Calculated properties

Crystal, Space group, System, Theory, Remark, E_surf [J/m^2]
AuCuSn8, C222, "(010) surface, 18.3 Å film", r2SCAN, doubtful: it includes the strain energy of another functional's geometry, 0.39
CaFe2PAs, I4mm, "(100) surface, 7.8 Å film", LDA, doubtful: it includes the strain energy of another functional's geometry, 1.99